DFT results

With PBEsol on HSE06 geometries, we obtain for a defect pair of substitutional In on the Ga site and a missing N atom (InGa–VN) in gallium nitride (charge +2, spin 1/2, about Cs symmetry, nucleus: Ga with 3 N at 1.88 to 1.89 Å, 3.32 Å from the atom with the most spin, mean of 2 alike) (remark: rough, as it's sensitive to the k-mesh; the isotropic part lacks core polarization) an isotropic hyperfine parameter a(⁶⁹Ga) of 17.8 MHz and an axial hyperfine coupling constant b of ⁶⁹Ga (with A∥ = a + 2b) of 19.1 MHz.